Ga2Ca (P63/mmc, No. 194), electrons; HSE06 + SOC; Seebeck coefficient at 300 K (doping 1e+18 per cm³) -10 μV/K; Seebeck coefficient at 300 K (doping 1e+19 per cm³) -10 μV/K; Seebeck coefficient at 300 K (doping 1e+20 per cm³) -11 μV/K; Seebeck coefficient at 300 K (doping 1e+21 per cm³) -19 μV/K
Zn2MgP2 (P-3m1, No. 164), holes; r²SCAN + SOC (remark: The undoped crystal's own electrons and holes change the coefficient by 10 μV/K or more up to 10¹⁸ per cm³ at 900 K, and the second set's often at heavier doping and lower temperature too. Those values hang on the gap, and on giving electrons and holes the same relaxation time. r2SCAN usually makes a gap too narrow. HSE06 gives these bands a gap of 1.22 eV); Seebeck coefficient at 300 K (doping 1e+18 per cm³) 551 μV/K; Seebeck coefficient at 300 K (doping 1e+19 per cm³) 355 μV/K; Seebeck coefficient at 300 K (doping 1e+20 per cm³) 174 μV/K; Seebeck coefficient at 300 K (doping 1e+21 per cm³) 47 μV/K
CaSr5Se6 (C2/m, No. 12), electrons; r²SCAN + SOC; Seebeck coefficient at 300 K (doping 1e+18 per cm³) -492 μV/K; Seebeck coefficient at 300 K (doping 1e+19 per cm³) -296 μV/K; Seebeck coefficient at 300 K (doping 1e+20 per cm³) -122 μV/K; Seebeck coefficient at 300 K (doping 1e+21 per cm³) -28 μV/K
α-cesium lead trichloride, electrons; HSE06 + SOC; Seebeck coefficient at 300 K (doping 1e+18 per cm³) -284 μV/K; Seebeck coefficient at 300 K (doping 1e+19 per cm³) -116 μV/K; Seebeck coefficient at 300 K (doping 1e+20 per cm³) -35 μV/K
Li3BN2 (lithium nitridoborate) (P42/mnm, No. 136), holes; r²SCAN + SOC; Seebeck coefficient at 300 K (doping 1e+18 per cm³) 687 μV/K; Seebeck coefficient at 300 K (doping 1e+19 per cm³) 489 μV/K; Seebeck coefficient at 300 K (doping 1e+20 per cm³) 291 μV/K; Seebeck coefficient at 300 K (doping 1e+21 per cm³) 101 μV/K
Sr3V2O8 (strontium orthovanadate) (R-3m, No. 166), holes; HSE06 + SOC; Seebeck coefficient at 300 K (doping 1e+18 per cm³) 739 μV/K; Seebeck coefficient at 300 K (doping 1e+19 per cm³) 541 μV/K; Seebeck coefficient at 300 K (doping 1e+20 per cm³) 345 μV/K; Seebeck coefficient at 300 K (doping 1e+21 per cm³) 162 μV/K
Ge2SiS6 (Ibam, No. 72), electrons; r²SCAN + SOC; Seebeck coefficient at 300 K (doping 1e+18 per cm³) -577 μV/K; Seebeck coefficient at 300 K (doping 1e+19 per cm³) -380 μV/K; Seebeck coefficient at 300 K (doping 1e+20 per cm³) -192 μV/K; Seebeck coefficient at 300 K (doping 1e+21 per cm³) -44 μV/K
spinel zinc thioaluminate, holes; r²SCAN + SOC; Seebeck coefficient at 300 K (doping 1e+18 per cm³) 690 μV/K; Seebeck coefficient at 300 K (doping 1e+19 per cm³) 492 μV/K; Seebeck coefficient at 300 K (doping 1e+20 per cm³) 294 μV/K; Seebeck coefficient at 300 K (doping 1e+21 per cm³) 108 μV/K
CsNaS (P4/nmm), holes; r²SCAN + SOC; Seebeck coefficient at 300 K (doping 1e+18 per cm³) 585 μV/K; Seebeck coefficient at 300 K (doping 1e+19 per cm³) 390 μV/K; Seebeck coefficient at 300 K (doping 1e+20 per cm³) 214 μV/K; Seebeck coefficient at 300 K (doping 1e+21 per cm³) 110 μV/K
KMgCl3 (P4/mbm), holes; r²SCAN + SOC; Seebeck coefficient at 300 K (doping 1e+18 per cm³) 663 μV/K; Seebeck coefficient at 300 K (doping 1e+19 per cm³) 466 μV/K; Seebeck coefficient at 300 K (doping 1e+20 per cm³) 275 μV/K; Seebeck coefficient at 300 K (doping 1e+21 per cm³) 110 μV/K
ZrCa2O4 (Pbam, No. 55), holes; r²SCAN + SOC; Seebeck coefficient at 300 K (doping 1e+18 per cm³) 714 μV/K; Seebeck coefficient at 300 K (doping 1e+19 per cm³) 516 μV/K; Seebeck coefficient at 300 K (doping 1e+20 per cm³) 320 μV/K; Seebeck coefficient at 300 K (doping 1e+21 per cm³) 137 μV/K
CsAuF4 (cesium tetrafluoroaurate) (Immm, No. 71), holes; r²SCAN + SOC; Seebeck coefficient at 300 K (doping 1e+18 per cm³) 685 μV/K; Seebeck coefficient at 300 K (doping 1e+19 per cm³) 487 μV/K; Seebeck coefficient at 300 K (doping 1e+20 per cm³) 288 μV/K; Seebeck coefficient at 300 K (doping 1e+21 per cm³) 93 μV/K
MgZnSeS (P3m1), electrons; HSE06 + SOC; Seebeck coefficient at 300 K (doping 1e+18 per cm³) -292 μV/K; Seebeck coefficient at 300 K (doping 1e+19 per cm³) -120 μV/K; Seebeck coefficient at 300 K (doping 1e+20 per cm³) -31 μV/K
YLiSiO4 (P21/c, No. 14), holes; r²SCAN + SOC; Seebeck coefficient at 300 K (doping 1e+18 per cm³) 625 μV/K; Seebeck coefficient at 300 K (doping 1e+19 per cm³) 427 μV/K; Seebeck coefficient at 300 K (doping 1e+20 per cm³) 235 μV/K; Seebeck coefficient at 300 K (doping 1e+21 per cm³) 82 μV/K
SnIn5Sb3Te (P1, No. 1), holes; HSE06 + SOC; Seebeck coefficient at 300 K (doping 1e+18 per cm³) 335 μV/K; Seebeck coefficient at 300 K (doping 1e+19 per cm³) 221 μV/K; Seebeck coefficient at 300 K (doping 1e+20 per cm³) 77 μV/K; Seebeck coefficient at 300 K (doping 1e+21 per cm³) 25 μV/K
InBiSe3 (R3m, No. 160), holes; r²SCAN + SOC (remark: The undoped crystal's own electrons and holes change the coefficient by 10 μV/K or more up to 10¹⁸ per cm³ at 600 K and up to 10¹⁹ at 900 K, and the second set's often at heavier doping and lower temperature too. Those values hang on the gap, and on giving electrons and holes the same relaxation time. r2SCAN usually makes a gap too narrow. HSE06 gives these bands a gap of 0.64 eV); Seebeck coefficient at 300 K (doping 1e+18 per cm³) 402 μV/K; Seebeck coefficient at 300 K (doping 1e+19 per cm³) 207 μV/K; Seebeck coefficient at 300 K (doping 1e+20 per cm³) 77 μV/K; Seebeck coefficient at 300 K (doping 1e+21 per cm³) 47 μV/K
TaTe4 (tantalum tetratelluride) (P4/mcc, No. 124), holes; r²SCAN + SOC (remark: The undoped crystal's own electrons and holes change the coefficient by 10 μV/K or more up to 10²¹ per cm³ at 300 K, up to 10²¹ at 600 K and up to 10²¹ at 900 K, and the second set's often at heavier doping and lower temperature too. Those values, of which some even have their sign reversed, hang on the overlap, and on giving electrons and holes the same relaxation time. r2SCAN can close a real gap. HSE06 gives these bands no gap); Seebeck coefficient at 300 K (doping 1e+18 per cm³) -6 μV/K; Seebeck coefficient at 300 K (doping 1e+19 per cm³) -6 μV/K; Seebeck coefficient at 300 K (doping 1e+20 per cm³) -6 μV/K; Seebeck coefficient at 300 K (doping 1e+21 per cm³) -7 μV/K
AuLaBa2O6 (Fm-3m, No. 225), electrons; HSE06 + SOC; Seebeck coefficient at 300 K (doping 1e+18 per cm³) -624 μV/K; Seebeck coefficient at 300 K (doping 1e+19 per cm³) -425 μV/K; Seebeck coefficient at 300 K (doping 1e+20 per cm³) -228 μV/K; Seebeck coefficient at 300 K (doping 1e+21 per cm³) -52 μV/K
ScNbO4 (C2/m), holes; r²SCAN + SOC (remark: The holes are so heavy that they may hop rather than move in bands, which the calculation assumes); Seebeck coefficient at 300 K (doping 1e+18 per cm³) 823 μV/K; Seebeck coefficient at 300 K (doping 1e+19 per cm³) 625 μV/K; Seebeck coefficient at 300 K (doping 1e+20 per cm³) 426 μV/K; Seebeck coefficient at 300 K (doping 1e+21 per cm³) 227 μV/K
RhPSe (P213, No. 198), electrons; r²SCAN + SOC (remark: The undoped crystal's own electrons and holes change the coefficient by 10 μV/K or more up to 10¹⁸ per cm³ at 900 K, and the second set's often at heavier doping and lower temperature too. Those values hang on the gap, and on giving electrons and holes the same relaxation time. r2SCAN usually makes a gap too narrow. HSE06 gives these bands a gap of 1.79 eV); Seebeck coefficient at 300 K (doping 1e+18 per cm³) -724 μV/K; Seebeck coefficient at 300 K (doping 1e+19 per cm³) -526 μV/K; Seebeck coefficient at 300 K (doping 1e+20 per cm³) -330 μV/K; Seebeck coefficient at 300 K (doping 1e+21 per cm³) -152 μV/K
Zr3PbO7 (P21/m, No. 11), holes; r²SCAN + SOC; Seebeck coefficient at 300 K (doping 1e+18 per cm³) 659 μV/K; Seebeck coefficient at 300 K (doping 1e+19 per cm³) 461 μV/K; Seebeck coefficient at 300 K (doping 1e+20 per cm³) 263 μV/K; Seebeck coefficient at 300 K (doping 1e+21 per cm³) 77 μV/K
Ta2Ba3S8 (P2/m, No. 10), holes; HSE06 + SOC; Seebeck coefficient at 300 K (doping 1e+18 per cm³) 482 μV/K; Seebeck coefficient at 300 K (doping 1e+19 per cm³) 287 μV/K; Seebeck coefficient at 300 K (doping 1e+20 per cm³) 113 μV/K; Seebeck coefficient at 300 K (doping 1e+21 per cm³) 31 μV/K
Sc2TeO6 (scandium tellurate) (P321, No. 150), electrons; r²SCAN + SOC; Seebeck coefficient at 300 K (doping 1e+18 per cm³) -491 μV/K; Seebeck coefficient at 300 K (doping 1e+19 per cm³) -295 μV/K; Seebeck coefficient at 300 K (doping 1e+20 per cm³) -122 μV/K; Seebeck coefficient at 300 K (doping 1e+21 per cm³) -35 μV/K
Al4As2O9 (Pbam, No. 55), holes; HSE06 + SOC; Seebeck coefficient at 300 K (doping 1e+18 per cm³) 744 μV/K; Seebeck coefficient at 300 K (doping 1e+19 per cm³) 546 μV/K; Seebeck coefficient at 300 K (doping 1e+20 per cm³) 349 μV/K; Seebeck coefficient at 300 K (doping 1e+21 per cm³) 164 μV/K